Computed values

| compound | space group | case | functional | remark | average electron effective mass [mₑ] | measured |
|---|---|---|---|---|---|---|
| calcium zirconium selenide | Pnma | on the lattice of SrZrSe3 | PBEsol | doubtful: the gap is so narrow that the bands may be inverted | 0.67 | - |
| chalcopyrite copper aluminium disulphide | I4̄2d | +2.25% shear strain between [100] and [001] | PBEsol+D3(BJ) | - | 0.42 | unstrained CuAlS2 (I-42d): electron mass 0.12 m_e (single crystal, exciton reflectivity analysis) |
| YCuF6 | R-3m | - | r²SCAN | doubtful | 1.11 | - |
| Cs1 S2 Sc1 | P6₃/mmc | at 1 GPa | r²SCAN | - | 0.56 | - |
| InAl4PSb4 | I-4 | at 1 GPa | HSEsol | - | 0.31 | - |
| GeBr4 | I-42m | at 6 GPa | rVV10 | - | 0.58 | - |
| Cd1 Cu2 Ga2 S6 Zn1 | P1 | +2.4% biaxial strain in the (001) plane, other dimensions held | r2SCAN+D3(BJ) | - | 0.15 | - |
| B3 Ga2 In1 N6 | P6̄2m | - | rev-vdW-DF2 | doubtful: it relaxed to a cell whose proportions differ from the given one's by over 8% | 0.60 | - |